r2SCAN ΔSCF on r2SCAN+rVV10 geometries run on silicon (100) surface (2×1) whose dimers each carry one hydrogen atom and one NH2 group, with all the groups on the same side of the row, Cl atom (bonded to 3 F, and to N of the surface) of intact adsorbed ClF3, coverage 0.85 per nm² (remark: not checked against measurements; at best metastable, as a reacted form is lower; less sure, as electrons probably drifted into a level that the hole pulls down) finished: ΔBE(Cl 2p3/2) vs. gas-phase ClF3 (reference Cl bonded to 3 F) = -5.84 eV, Cl 2p3/2 core-level shift minus its initial-state part, relative to Cl bonded to 3 F in gas-phase ClF3 = -3.54 eV